Simulation summary

We ran rigid-ion Morse (force field) on ScAlO3 (R32) (+2% biaxial strain in the (0001) plane) and found that its energy relative to the unstrained cell is 10.78 meV/atom and its mean in-plane stress, positive in tension is 8.375 GPa.

When Sn₄GeSe₁₀ (P3̄m1) (uniaxial strain ∥ [11̄00]: -1.2%) is calculated with MACE-MPA-0+D3(BJ) (machine-learned potential), the energy relative to the unstrained cell is 0.826 meV/atom and the uniaxial stress, positive in tension is -0.889 GPa.

When GeSi₅ (C2/m) (uniaxial strain ∥ [010]: -1%) is calculated with Tersoff (force field), the energy relative to the unstrained cell is 0.890 meV/atom and the uniaxial stress, positive in tension is -1.398 GPa.

When HfZr (P6̄m2) (+3% (0001) biaxial strain) is calculated with PET-OMat-S (machine-learned potential), the energy relative to the unstrained cell is 23.09 meV/atom and the mean in-plane stress, positive in tension is 5.158 GPa.

We ran EAM (force field) on Fe₇Co₄Ni₃ (P4mm) ([110]–[001] shear strain: +1.5%) and found that its energy relative to the unstrained cell is 0.951 meV/atom and its shear stress is 1.771 GPa.

When Na₂AgI₃ (P3̄m1) (+1.6% (0001) biaxial strain) is calculated with PBEsol, the energy relative to the unstrained cell is 1.581 meV/atom and the mean in-plane stress, positive in tension is 0.549 GPa.

We ran MACE-MPA-0+D3(BJ) (machine-learned potential) on ScInYN3 (P-3m1) (+0.75% biaxial strain in the (0001) plane) and found that its energy relative to the unstrained cell is 1.782 meV/atom and its mean in-plane stress, positive in tension is 2.928 GPa.

When Co₂NiSi₆ (P3̄m1) ([11̄00]–[112̄0] shear strain: +5.4%) is calculated with PET-OMat-S (machine-learned potential), the energy relative to the unstrained cell is 7.160 meV/atom and the shear stress is 3.292 GPa.

We ran PET-MAD-S 1.6+D3(BJ) (machine-learned potential) on AgBiO2 (R-3m) (+0.5% biaxial strain in the (0001) plane) and found that its energy relative to the unstrained cell is 0.338 meV/atom and its mean in-plane stress, positive in tension is 0.591 GPa.

We ran SevenNet-l3i5 (machine-learned potential) on TaNb3Se8 (P2/m) (+0.5% biaxial strain in the (100) plane) and found that its energy relative to the unstrained cell is 0.434 meV/atom and its mean in-plane stress, positive in tension is 0.613 GPa.

When BaPbTi₂O₆ (P4/mmm) (-0.75% (001) biaxial strain) is calculated with PBEsol, the energy relative to the unstrained cell is 1.643 meV/atom and the mean in-plane stress, positive in tension is -2.743 GPa.

When chalcopyrite CuInSe₂ (uniaxial strain ∥ [110]: +1.5%) is calculated with MACE-MPA-0 (machine-learned potential), the energy relative to the unstrained cell is 0.911 meV/atom and the uniaxial stress, positive in tension is 0.764 GPa.

When NaLi₂F₃ (I4/mmm) (uniaxial strain ∥ [001]: +2%) is calculated with SevenNet-l3i5 (machine-learned potential), the energy relative to the unstrained cell is 0.980 meV/atom and the uniaxial stress, positive in tension is 1.472 GPa.

When PbGe₃Se₄ (Cm) (-1% (010) biaxial strain) is calculated with PBEsol, the energy relative to the unstrained cell is 1.518 meV/atom and the mean in-plane stress, positive in tension is -0.996 GPa.

When quartz (SiO₂) (P3₂21) (uniaxial strain ∥ [0001]: +2%) is calculated with WC, the energy relative to the unstrained cell is 1.245 meV/atom and the uniaxial stress, positive in tension is 1.783 GPa.

When Si₃C (R3m) (uniaxial strain ∥ [11̄00]: -3%) is calculated with MACE-MPA-0 (machine-learned potential), the energy relative to the unstrained cell is 3.007 meV/atom and the uniaxial stress, positive in tension is -2.006 GPa.

We ran PET-OMAD-S (machine-learned potential) on TaW (Cmme) (+0.5% (100) biaxial strain) and found that its energy relative to the unstrained cell is 0.753 meV/atom and its mean in-plane stress, positive in tension is 1.459 GPa.

We ran PBEsol on HfO₂ (Pca2₁) (-1.2% (001) biaxial strain) (remark: doubtful) and found that its energy relative to the unstrained cell is 5.244 meV/atom.

When cubic diamond (C) (uniaxial strain ∥ [001]: -2%) is calculated with LDA, the energy relative to the unstrained cell is 7.622 meV/atom and the uniaxial stress, positive in tension is -21.65 GPa.

When Si₅Ge₂Sn₃ (R3m) (under biaxial strain of -4.5% in the (0001) plane, other dimensions fixed) is calculated with GFN1-xTB (tight binding), the energy relative to the unstrained cell is 49.40 meV/atom and the mean in-plane stress, positive in tension is -7.243 GPa.

When NiPt₃Si₄ (Pm) (-1.2% (001) biaxial strain) is calculated with MACE-MPA-0 (machine-learned potential), the energy relative to the unstrained cell is 3.272 meV/atom and the mean in-plane stress, positive in tension is -3.064 GPa.

We ran PET-MAD-S 1.6 (machine-learned potential) on OsRuAs₄ (P2/m) (uniaxial strain ∥ [001]: +1.5%) and found that its energy relative to the unstrained cell is 4.045 meV/atom and its uniaxial stress, positive in tension is 4.986 GPa.

We ran PBEsol on W₃MoO₁₂ (I4mm) (under biaxial strain of +2.4% in the (001) plane, other dimensions fixed) and found that its energy relative to the unstrained cell is 24.83 meV/atom and its mean in-plane stress, positive in tension is 11.86 GPa.

When L12 TaCo₃ (Pm3̄m) (+3% (111) biaxial strain) is calculated with CHGNet 0.3.0 (machine-learned potential), the energy relative to the unstrained cell is 18.41 meV/atom and the mean in-plane stress, positive in tension is 7.535 GPa.

When PbTiSb₂ (R3m) (uniaxial strain ∥ [0001]: -1.2%) is calculated with vdW-DF-cx, the energy relative to the unstrained cell is 0.234 meV/atom and the uniaxial stress, positive in tension is -0.092 GPa.

We ran PET-MAD-S 1.6 (machine-learned potential) on Nb₃Mo₃PtAl (Pmm2) (-0.75% (100) biaxial strain) and found that its energy relative to the unstrained cell is 2.221 meV/atom and its mean in-plane stress, positive in tension is -2.940 GPa.

When Ge5SiN8 (Pm) (-1% uniaxial strain along [001]) is calculated with PBE, the energy relative to the unstrained cell is 0.854 meV/atom and the uniaxial stress, positive in tension is -2.125 GPa.

When MgZnO₂ (R3̄m) (+2% axial strain along [11̄00] at fixed cross-section) is calculated with rigid-ion Morse (force field), the energy relative to the unstrained cell is 3.603 meV/atom and the uniaxial stress, positive in tension is 6.080 GPa.

We ran GFN1-xTB (tight binding) on GeSi₂N₄ (P2₁/m) (-3% (001) biaxial strain) and found that its energy relative to the unstrained cell is 20.76 meV/atom and its mean in-plane stress, positive in tension is -9.643 GPa.

We ran r2SCAN+D3(BJ) on MgSn₅O₆ (P4mm) (-1.5% (001) biaxial strain) and found that its energy relative to the unstrained cell is 5.154 meV/atom and its mean in-plane stress, positive in tension is -3.059 GPa.

When InGaSeTe (R3m) (-1.2% (0001) biaxial strain) is calculated with PET-OMat-S+D3(BJ) (machine-learned potential), the energy relative to the unstrained cell is 2.135 meV/atom and the mean in-plane stress, positive in tension is -1.003 GPa.

When T2-MgAl₂C₂ (P3̄m1) (-0.8% (112̄0) biaxial strain) is calculated with PET-OMat-S (machine-learned potential), the energy relative to the unstrained cell is 1.449 meV/atom and the mean in-plane stress, positive in tension is -2.447 GPa.